Calculated properties

crystal & symmetry & system & functional & result \\
\hline
BaHgSe & P4/nmm & - & DFT-r2SCAN & ε$_{elec}$ from r2SCAN 8.29 \\
orthorhombic LuNiSn$_{2}$ intermetallic & Pnma & - & DFT-r2SCAN & theoretical band-gap energy 0.00 eV \\
hexagonal magnesium hafnium zirconium nitride (MgHfZr$_{2}$N$_{4}$) & P6$_{3}$/mmc & interstitial H & DFT-r2SCAN & binding energy (BE) of one additional H atom -0.41 eV; ΔV on adding one H atom 2.7 Å^3; net cell magnetic moment change ΔM for one added H atom 0.00 μ_B \\
Sr5Hf2N6 & C2/m & - & DFT-HSE06 & theoretical band-gap energy 2.21 eV \\
hexagonal K$_{2}$Sc$_{6}$Se$_{6}$S$_{3}$ & P6$_{3}$/mcm & - & DFT-r2SCAN & ρ$_{calc}$ 3.71 g/cm^3; E$_{hull}$ (compound itself excluded from the hull) 29 meV per atom; cohesive energy (E$_{coh}$) 4.91 eV/atom; total DOS at the Fermi energy 0.29 per eV per atom \\
monoclinic Fe$_{3}$CoGa intermetallic & Cm & - & DFT-r2SCAN & ΔE$_{f}$ -0.12 eV/atom \\
RhPbBi & Fmmm & - & DFT-r2SCAN & ρ$_{calc}$ 12.64 g/cm^3; E$_{hull}$ (compound itself excluded from the hull) 92 meV per atom; cohesive energy (E$_{coh}$) 3.59 eV/atom; total DOS at the Fermi energy 0.59 per eV per atom \\
orthorhombic Sn$_{2}$GeO$_{6}$ & Pbcn & - & DFT-r2SCAN & ρ$_{calc}$ 6.85 g/cm^3; E$_{hull}$ (compound itself excluded from the hull) 33 meV per atom; cohesive energy (E$_{coh}$) 4.83 eV/atom \\